Relaxed structures from a DFT study of Ge on Si's site at the 90° Shockley partial in Si (Fd-3m)

They can include metastable forms and reference structures, such as a clean host or a free molecule. Learned potentials proposed many of the starting structures, and made any amorphous part.

The defect in the dipole's cell (GeSi575), relaxed in r2SCAN:
576
Lattice="18.8433 -18.9121 -0.0004 21.0148 18.9121 -0.0003 0 0 15.3992" pbc="T T T"
Si 23.083 -12.99 0.045
Si 18.671 -12.201 0.042
Si 25.255 -12.157 0.035
Si 11.933 -9.841 0.035
Si 14.172 -9.042 0.001
Si 9.705 -5.785 0.049
Si 30.718 5.836 0.048
Si 26.255 9.059 0.001
Si 28.494 9.861 0.034
Si 15.169 12.168 0.036
Si 21.753 12.213 0.042
Si 17.342 13.001 0.045
Si 21.007 -16.151 0.106
Si 16.555 -15.348 0.097
Si 16.455 -12.988 0.051
Si 7.474 -6.653 0.054
Si 9.695 -3.369 0.069
Si 31.778 -2.884 0.129
Si 5.066 -2.746 0.112
Si 35.359 2.757 0.111
Si 8.647 2.898 0.128
Ge 30.724 3.38 0.072
Si 4.34 3.569 0.104
Si 32.954 6.675 0.053
Si 23.968 13 0.051
Si 17.243 15.353 0.104
Si 23.87 15.36 0.097
Si 19.418 16.162 0.106
Si 37.945 -0.392 0.199
Si 2.48 0.404 0.199
Si 4.738 -0.391 0.264
Si 35.687 0.401 0.264
Si 31.336 -0.604 0.535
Si 9.089 0.62 0.534
Si 29.064 -0.616 1.42
Si 11.36 0.629 1.422
Si 15.744 -0.394 1.687
Si 22.414 -0.385 1.748
Si 18.006 0.396 1.748
Si 24.676 0.406 1.687
Si 26.371 -5.923 1.839
Si 26.433 -3.585 1.799
Si 13.149 -3.471 1.823
Si 19.901 -3.54 1.823
Si 28.648 -2.898 1.781
Si 15.449 -2.74 1.816
Si 22.137 -2.734 1.811
Si 18.285 2.745 1.811
Si 24.967 2.752 1.818
Si 11.776 2.911 1.782
Si 27.265 3.483 1.826
Si 13.991 3.596 1.799
Si 20.521 3.551 1.822
Si 14.053 5.935 1.839
Si 15.295 -9.836 1.93
Si 21.947 -9.843 1.916
Si 28.52 -9.797 1.862
Si 17.526 -9.053 1.917
Si 24.143 -9.036 1.905
Si 30.738 -6.787 1.857
Si 17.56 -6.69 1.874
Si 24.165 -6.692 1.862
Si 13.085 -5.851 1.879
Si 19.793 -5.899 1.864
Si 20.63 5.91 1.864
Si 27.338 5.865 1.878
Si 16.259 6.704 1.862
Si 22.863 6.702 1.874
Si 9.686 6.799 1.857
Si 16.281 9.048 1.905
Si 22.898 9.065 1.917
Si 11.904 9.809 1.862
Si 25.129 9.849 1.93
Si 18.477 9.854 1.916
Si 17.695 -16.141 2.03
Si 19.892 -15.348 2.023
Si 13.091 -13.014 1.985
Si 19.786 -12.992 1.973
Si 15.318 -12.207 1.97
Si 21.984 -12.197 1.963
Si 10.814 -9.022 1.961
Si 10.827 -6.617 1.962
Si 32.917 -5.982 1.966
Si 6.317 -5.884 1.985
Si 32.858 -3.65 2.041
Si 6.244 -3.512 2.024
Si 34.988 -2.761 2.039
Si 8.465 -2.647 2.031
Si 5.438 2.77 2.039
Si 34.189 3.525 2.028
Si 7.567 3.662 2.041
Si 7.507 5.993 1.967
Si 29.594 6.639 1.965
Si 29.608 9.042 1.964
Si 18.441 12.208 1.964
Si 25.106 12.22 1.97
Si 20.638 13.004 1.973
Si 20.533 15.36 2.023
Si 22.73 16.153 2.03
Si 1.409 -0.399 2.117
Si 39.016 0.411 2.117
Si 31.979 2.648 2.061
Si 34.624 -0.415 2.215
Si 5.805 0.423 2.213
Si 8.085 -0.31 2.393
Si 32.344 0.312 2.4
Si 12.374 -0.303 3.417
Si 28.049 0.314 3.416
Si 25.754 -0.395 3.587
Si 14.668 0.406 3.587
Si 29.65 -3.747 3.732
Si 16.552 -3.537 3.747
Si 23.203 -3.528 3.74
Si 18.814 -2.749 3.743
Si 25.426 -2.738 3.715
Si 12.024 -2.645 3.74
Si 19.082 -0.398 3.68
Si 21.338 0.41 3.68
Si 14.997 2.75 3.715
Si 28.399 2.656 3.738
Si 21.606 2.761 3.744
Si 17.22 3.54 3.739
Si 23.866 3.55 3.749
Si 10.773 3.759 3.733
Si 18.639 -9.84 3.847
Si 25.226 -9.824 3.834
Si 20.853 -9.047 3.836
Si 27.422 -9.049 3.789
Si 14.198 -6.665 3.808
Si 20.885 -6.688 3.793
Si 27.425 -6.729 3.769
Si 29.644 -6.052 3.77
Si 16.453 -5.9 3.794
Si 23.099 -5.885 3.782
Si 17.324 5.897 3.782
Si 23.97 5.913 3.794
Si 10.779 6.063 3.771
Si 12.998 6.74 3.769
Si 19.538 6.7 3.793
Si 26.225 6.678 3.808
Si 13.002 9.06 3.789
Si 19.571 9.059 3.836
Si 15.198 9.835 3.835
Si 21.785 9.852 3.847
Si 16.56 -15.347 3.949
Si 16.456 -12.987 3.901
Si 23.083 -12.99 3.895
Si 18.671 -12.2 3.892
Si 25.255 -12.157 3.885
Si 11.93 -9.846 3.885
Si 14.169 -9.046 3.851
Si 7.474 -6.651 3.905
Si 9.705 -5.785 3.899
Si 9.695 -3.369 3.919
Si 30.73 3.381 3.926
Si 30.72 5.798 3.898
Si 32.95 6.667 3.904
Si 26.255 9.059 3.851
Si 28.493 9.864 3.887
Si 15.169 12.169 3.886
Si 21.753 12.213 3.892
Si 17.342 13.001 3.895
Si 23.968 13 3.901
Si 23.87 15.36 3.947
Si 21.007 -16.151 3.956
Si 31.777 -2.89 3.98
Si 5.066 -2.746 3.962
Si 37.946 -0.392 4.049
Si 2.48 0.404 4.049
Si 35.365 2.759 3.964
Si 8.647 2.898 3.978
Si 4.34 3.569 3.954
Si 17.243 15.354 3.955
Si 19.418 16.162 3.957
Si 4.738 -0.391 4.114
Si 35.689 0.402 4.115
Si 31.335 -0.613 4.387
Si 9.089 0.62 4.384
Si 29.063 -0.618 5.271
Si 11.36 0.629 5.272
Si 15.744 -0.395 5.537
Si 24.678 0.406 5.536
Si 26.433 -3.585 5.648
Si 28.647 -2.9 5.632
Si 22.415 -0.384 5.598
Si 18.006 0.396 5.598
Si 11.776 2.911 5.631
Si 13.99 3.597 5.649
Si 28.52 -9.797 5.712
Si 30.738 -6.787 5.707
Si 17.56 -6.69 5.723
Si 24.165 -6.692 5.712
Si 13.085 -5.852 5.729
Si 19.793 -5.899 5.714
Si 26.37 -5.923 5.689
Si 13.148 -3.472 5.672
Si 19.901 -3.539 5.672
Si 15.449 -2.74 5.665
Si 22.137 -2.734 5.661
Si 18.284 2.745 5.661
Si 24.973 2.752 5.665
Si 27.275 3.484 5.671
Si 20.52 3.551 5.673
Si 14.053 5.935 5.689
Si 20.63 5.911 5.713
Si 27.339 5.864 5.728
Si 16.259 6.704 5.712
Si 22.863 6.702 5.724
Si 9.686 6.799 5.707
Si 11.904 9.809 5.712
Si 13.092 -13.015 5.835
Si 19.786 -12.992 5.823
Si 15.319 -12.208 5.82
Si 21.984 -12.197 5.813
Si 15.295 -9.837 5.78
Si 21.947 -9.842 5.766
Si 17.526 -9.053 5.767
Si 10.814 -9.023 5.811
Si 24.143 -9.036 5.754
Si 10.827 -6.618 5.811
Si 32.917 -5.983 5.817
Si 6.317 -5.883 5.835
Si 7.507 5.993 5.816
Si 29.597 6.631 5.811
Si 16.281 9.048 5.755
Si 29.61 9.036 5.81
Si 22.897 9.065 5.767
Si 25.129 9.849 5.78
Si 18.477 9.854 5.766
Si 18.441 12.209 5.814
Si 25.105 12.22 5.82
Si 20.638 13.004 5.823
Si 17.698 -16.141 5.881
Si 19.894 -15.347 5.873
Si 32.858 -3.652 5.892
Si 6.244 -3.511 5.874
Si 34.987 -2.758 5.889
Si 8.465 -2.647 5.881
Si 31.959 2.659 5.884
Si 5.438 2.77 5.889
Si 34.181 3.524 5.873
Si 7.567 3.662 5.89
Si 20.533 15.36 5.873
Si 22.73 16.153 5.88
Si 1.41 -0.399 5.968
Si 39.017 0.411 5.967
Si 34.62 -0.411 6.063
Si 5.805 0.423 6.063
Si 8.085 -0.309 6.243
Si 32.339 0.321 6.244
Si 12.373 -0.303 7.267
Si 28.049 0.315 7.266
Si 25.754 -0.394 7.437
Si 14.668 0.406 7.437
Si 19.083 -0.398 7.529
Si 21.339 0.41 7.529
Si 27.422 -9.048 7.639
Si 20.885 -6.688 7.643
Si 27.425 -6.728 7.618
Si 29.644 -6.052 7.62
Si 16.453 -5.9 7.643
Si 23.099 -5.885 7.632
Si 29.651 -3.747 7.582
Si 16.552 -3.537 7.596
Si 23.203 -3.528 7.589
Si 18.814 -2.749 7.593
Si 25.426 -2.738 7.565
Si 12.024 -2.645 7.589
Si 14.996 2.75 7.565
Si 28.399 2.657 7.588
Si 21.609 2.761 7.593
Si 17.218 3.54 7.589
Si 23.871 3.549 7.596
Si 10.773 3.759 7.582
Si 17.324 5.897 7.632
Si 23.971 5.912 7.643
Si 10.779 6.064 7.62
Si 12.998 6.74 7.619
Si 19.538 6.701 7.643
Si 13.002 9.06 7.639
Si 23.083 -12.99 7.745
Si 18.671 -12.2 7.741
Si 25.255 -12.157 7.735
Si 11.93 -9.847 7.734
Si 18.639 -9.84 7.697
Si 25.226 -9.823 7.684
Si 14.169 -9.046 7.701
Si 20.853 -9.047 7.686
Si 14.198 -6.665 7.658
Si 9.705 -5.785 7.748
Si 30.719 5.798 7.748
Si 26.226 6.677 7.658
Si 19.57 9.059 7.686
Si 26.255 9.059 7.7
Si 15.199 9.835 7.685
Si 21.785 9.853 7.697
Si 28.494 9.86 7.734
Si 15.169 12.168 7.736
Si 21.753 12.213 7.741
Si 17.342 13.002 7.745
Si 21.009 -16.15 7.806
Si 16.556 -15.347 7.796
Si 16.456 -12.987 7.751
Si 7.474 -6.653 7.754
Si 9.695 -3.369 7.769
Si 31.777 -2.887 7.828
Si 5.066 -2.746 7.812
Si 35.36 2.759 7.811
Si 8.647 2.898 7.828
Si 30.729 3.382 7.769
Si 4.341 3.569 7.803
Si 32.949 6.666 7.753
Si 23.968 13 7.75
Si 17.242 15.355 7.804
Si 23.87 15.36 7.796
Si 19.418 16.163 7.806
Si 37.945 -0.392 7.898
Si 2.481 0.404 7.898
Si 4.738 -0.39 7.964
Si 35.687 0.403 7.964
Si 31.335 -0.608 8.234
Si 9.089 0.62 8.233
Si 29.064 -0.618 9.121
Si 11.36 0.629 9.121
Si 15.744 -0.395 9.386
Si 22.415 -0.384 9.447
Si 18.006 0.396 9.447
Si 24.678 0.406 9.386
Si 26.37 -5.923 9.539
Si 26.433 -3.585 9.498
Si 13.148 -3.472 9.522
Si 19.901 -3.539 9.522
Si 28.648 -2.899 9.481
Si 15.449 -2.74 9.515
Si 22.137 -2.734 9.511
Si 18.284 2.745 9.51
Si 24.973 2.752 9.515
Si 11.776 2.911 9.481
Si 27.275 3.484 9.522
Si 13.99 3.597 9.498
Si 20.52 3.551 9.521
Si 14.053 5.935 9.539
Si 15.294 -9.837 9.63
Si 21.947 -9.842 9.616
Si 28.52 -9.797 9.561
Si 17.526 -9.053 9.617
Si 24.143 -9.036 9.604
Si 30.738 -6.787 9.557
Si 17.56 -6.69 9.573
Si 24.165 -6.692 9.562
Si 13.085 -5.852 9.579
Si 19.793 -5.899 9.563
Si 20.63 5.911 9.563
Si 27.339 5.864 9.578
Si 16.259 6.704 9.562
Si 22.863 6.702 9.573
Si 9.686 6.799 9.557
Si 16.281 9.048 9.605
Si 22.897 9.065 9.617
Si 11.904 9.809 9.562
Si 25.129 9.849 9.629
Si 18.477 9.854 9.616
Si 17.697 -16.141 9.728
Si 19.894 -15.347 9.722
Si 13.092 -13.015 9.684
Si 19.786 -12.992 9.672
Si 15.319 -12.208 9.67
Si 21.984 -12.197 9.663
Si 10.814 -9.023 9.66
Si 10.827 -6.618 9.661
Si 32.917 -5.982 9.666
Si 6.317 -5.883 9.683
Si 32.858 -3.651 9.74
Si 6.244 -3.511 9.723
Si 34.987 -2.758 9.739
Si 8.465 -2.647 9.73
Si 31.96 2.659 9.726
Si 5.438 2.77 9.739
Si 34.181 3.524 9.722
Si 7.567 3.662 9.74
Si 7.507 5.993 9.666
Si 29.597 6.631 9.661
Si 29.61 9.036 9.66
Si 18.441 12.209 9.663
Si 25.105 12.22 9.669
Si 20.638 13.004 9.673
Si 20.533 15.36 9.723
Si 22.73 16.153 9.729
Si 1.41 -0.399 9.817
Si 39.017 0.411 9.816
Si 34.62 -0.411 9.913
Si 5.805 0.423 9.913
Si 8.085 -0.309 10.093
Si 32.339 0.321 10.093
Si 12.374 -0.303 11.116
Si 28.048 0.314 11.116
Si 25.754 -0.395 11.286
Si 14.668 0.406 11.286
Si 29.65 -3.748 11.432
Si 16.552 -3.537 11.446
Si 23.203 -3.528 11.439
Si 18.814 -2.749 11.443
Si 25.425 -2.738 11.415
Si 12.025 -2.644 11.439
Si 19.082 -0.398 11.379
Si 21.338 0.41 11.378
Si 14.997 2.75 11.415
Si 28.399 2.655 11.439
Si 21.606 2.761 11.441
Si 17.219 3.54 11.439
Si 23.866 3.55 11.443
Si 10.773 3.759 11.432
Si 18.639 -9.84 11.547
Si 25.226 -9.824 11.534
Si 20.853 -9.047 11.535
Si 27.422 -9.049 11.488
Si 14.198 -6.665 11.508
Si 20.885 -6.688 11.493
Si 27.425 -6.729 11.468
Si 29.644 -6.052 11.47
Si 16.453 -5.9 11.493
Si 23.099 -5.885 11.482
Si 17.324 5.897 11.482
Si 23.97 5.913 11.492
Si 10.779 6.064 11.47
Si 12.998 6.74 11.469
Si 19.538 6.7 11.493
Si 26.225 6.678 11.507
Si 13.002 9.06 11.489
Si 19.571 9.059 11.536
Si 26.255 9.06 11.55
Si 15.198 9.835 11.535
Si 21.785 9.852 11.547
Si 16.559 -15.347 11.644
Si 16.456 -12.987 11.601
Si 23.083 -12.99 11.594
Si 18.671 -12.2 11.591
Si 25.255 -12.157 11.585
Si 11.93 -9.847 11.584
Si 14.169 -9.046 11.551
Si 7.474 -6.651 11.602
Si 9.705 -5.785 11.598
Si 9.695 -3.369 11.618
Si 30.731 3.38 11.613
Si 30.72 5.798 11.598
Si 32.95 6.666 11.603
Si 28.493 9.864 11.582
Si 15.169 12.169 11.586
Si 21.753 12.213 11.591
Si 17.342 13.002 11.594
Si 23.968 13 11.6
Si 23.87 15.36 11.646
Si 21.007 -16.151 11.656
Si 31.777 -2.888 11.677
Si 5.066 -2.746 11.661
Si 37.946 -0.392 11.748
Si 2.48 0.404 11.748
Si 35.364 2.759 11.658
Si 8.647 2.898 11.678
Si 4.34 3.569 11.653
Si 17.242 15.354 11.653
Si 19.418 16.162 11.656
Si 4.738 -0.391 11.814
Si 35.689 0.403 11.813
Si 31.334 -0.611 12.083
Si 9.09 0.62 12.083
Si 29.062 -0.618 12.971
Si 11.36 0.629 12.971
Si 15.744 -0.394 13.236
Si 24.676 0.406 13.235
Si 26.432 -3.585 13.348
Si 28.648 -2.9 13.331
Si 22.414 -0.385 13.297
Si 18.006 0.396 13.297
Si 11.776 2.911 13.331
Si 13.991 3.597 13.348
Si 28.52 -9.797 13.411
Si 30.738 -6.787 13.407
Si 17.56 -6.69 13.423
Si 24.164 -6.693 13.412
Si 13.085 -5.851 13.428
Si 19.793 -5.899 13.413
Si 26.37 -5.924 13.389
Si 13.149 -3.471 13.372
Si 19.901 -3.54 13.372
Si 15.449 -2.74 13.365
Si 22.136 -2.734 13.36
Si 18.285 2.745 13.36
Si 24.966 2.752 13.361
Si 27.264 3.485 13.365
Si 20.521 3.551 13.372
Si 14.053 5.935 13.389
Si 20.63 5.91 13.413
Si 27.338 5.865 13.428
Si 16.259 6.704 13.412
Si 22.863 6.702 13.423
Si 9.686 6.799 13.407
Si 11.904 9.809 13.412
Si 13.091 -13.015 13.534
Si 19.786 -12.992 13.522
Si 15.318 -12.208 13.52
Si 21.983 -12.197 13.513
Si 15.295 -9.836 13.48
Si 21.947 -9.843 13.466
Si 17.526 -9.053 13.467
Si 10.814 -9.022 13.51
Si 24.143 -9.036 13.454
Si 10.827 -6.617 13.511
Si 32.917 -5.981 13.516
Si 6.317 -5.884 13.534
Si 7.507 5.993 13.516
Si 29.594 6.639 13.506
Si 16.281 9.048 13.454
Si 29.608 9.042 13.507
Si 22.897 9.065 13.467
Si 25.129 9.849 13.48
Si 18.477 9.854 13.466
Si 18.441 12.208 13.513
Si 25.106 12.22 13.519
Si 20.638 13.004 13.522
Si 17.695 -16.141 13.579
Si 19.892 -15.348 13.572
Si 32.858 -3.649 13.591
Si 6.244 -3.512 13.573
Si 34.988 -2.76 13.588
Si 8.465 -2.647 13.58
Si 31.977 2.647 13.554
Si 5.438 2.77 13.589
Si 34.187 3.524 13.568
Si 7.567 3.662 13.59
Si 20.533 15.36 13.572
Si 22.73 16.153 13.579
Si 1.409 -0.399 13.667
Si 39.016 0.411 13.667
Si 34.623 -0.414 13.761
Si 5.805 0.423 13.763
Si 8.085 -0.31 13.943
Si 32.345 0.316 13.939
Si 12.374 -0.303 14.966
Si 28.039 0.306 14.965
Si 25.748 -0.4 15.137
Si 14.668 0.406 15.136
Si 19.083 -0.398 15.229
Si 21.339 0.41 15.229
Si 27.422 -9.048 15.338
Si 20.884 -6.689 15.343
Si 27.426 -6.728 15.318
Si 29.645 -6.051 15.32
Si 16.454 -5.899 15.343
Si 23.098 -5.887 15.332
Si 29.652 -3.745 15.282
Si 16.553 -3.536 15.296
Si 23.201 -3.531 15.289
Si 18.814 -2.749 15.293
Si 25.422 -2.742 15.265
Si 12.024 -2.645 15.289
Si 28.359 2.646 15.286
Si 14.997 2.75 15.265
Si 21.608 2.761 15.293
Si 17.22 3.54 15.289
Si 23.869 3.55 15.296
Si 10.773 3.759 15.282
Si 17.324 5.897 15.332
Si 23.97 5.912 15.343
Si 10.779 6.063 15.32
Si 12.998 6.74 15.318
Si 19.538 6.7 15.343
Si 13.002 9.06 15.339
Si 18.638 -9.841 15.397
Si 25.226 -9.823 15.384
Si 20.853 -9.048 15.385
Si 14.2 -6.662 15.358
Si 26.224 6.678 15.357
Si 19.571 9.059 15.386
Si 15.199 9.835 15.384
Si 21.785 9.852 15.397
